Computed values

r²SCAN gives HfNPZn (space group R-3m) a bulk modulus of 133 GPa.